Calculated properties

- an O vacancy with added F near the interface of amorphous Al2O3 on amorphous InGaZnO4, 2.0 Å into the amorphous Al2O3 from interface 1: HISS (remark: one site in one model; shallow levels aren't counted) stable charge q between the valence and conduction band edges of a-InGaZnO4 1 e
- Al_Ga with added H near the a-SiO2/a-InGaZnO4 interface, distance from interface 1 into the amorphous InGaZnO4: 6.4 Å: hybrid DFT (HSE06) (remark: one site in one model; shallow levels aren't counted) stable charge q between the valence and conduction band edges of a-InGaZnO4 1 e
- O vacancy near the amorphous HfO2/amorphous InGaZnO4 interface, 3-coordinated site (all Hf) in amorphous HfO2, 4.4 Å away from interface 2: DFT (r2SCAN) (remark: one site in one model; shallow levels aren't counted; a lower structure may be missing) stable charge q between the valence and conduction band edges of a-InGaZnO4 2 e